With r2SCAN molecular dynamics, we obtain for the recoil ejection of O from the surface of non-crystalline HfO2 with F, in reconstructed form (O atom 2.49 Å below the topmost atom, with 2 O-Hf bonds to the surface, recoil along the outward surface normal, 1.19 nm² cell, 0 K) (remark: not checked against measurements; a learned potential made the glass) a threshold recoil energy Eth of 12.6 eV and a ratio of the threshold recoil energy Tth to the fixed-atom removal energy E_rem of 1.25.
With rev-vdW-DF2, we obtain for the band of the O-H stretch of weakly hydrogen-bonded OH bonded to Si (the lower in wavenumber of 2 such; 3 modes per cell) at the reacting site before the step O-SiMe3* + AlCl3 → O-AlCl2* + SiMe3Cl (earlier: SiMe3(NMe2) binds at O-H and loses NMe2 as HNMe2) on α-cristobalite SiO2(101) surface with 4.9 single silanol groups per nm² (cell area 1.6 nm²) (remark: not checked against measurements) a surface-normal component of the infrared intensity per cell of 46 km/mol.